HSE06 gives Ti₆Al₃C₂N (space group Cm) a density of states within about 0.4 eV of the Fermi energy of 0.327 states/eV per atom.
r2SCAN gives ScRh₂CuB (space group P4/mmm) a density of states within about 0.4 eV of the Fermi energy of 0.335 states/eV per atom and a highest Γ-point phonon frequency of the simulation cell of 695.9 cm⁻¹.
PBEsol predicts that La2Ag3AuSi4 (space group C222) has a density of states within about 0.4 eV of the Fermi energy of 0.257 states/eV per atom, a Voigt–Reuss–Hill shear modulus of 62.13 GPa, an aggregate Young's modulus Y (VRH) of 157.1 GPa, a highest Γ-point phonon frequency of the simulation cell of 427.6 cm⁻¹, a LaAg₂Si₂–LaAu₂Si₂ mixing energy (I4/mmm endmembers as reference) of -6.090 meV/atom and a VRH Poisson's ratio of 0.264.
r2SCAN gives Nb3VW2 (space group P3m1) a density of states within about 0.4 eV of the Fermi energy of 0.994 states/eV per atom, a highest Γ-point phonon frequency of the simulation cell of 262.9 cm⁻¹ and a V₂W–Nb₂W mixing energy (P3̄m1 endmembers as reference) of 29.50 meV/atom.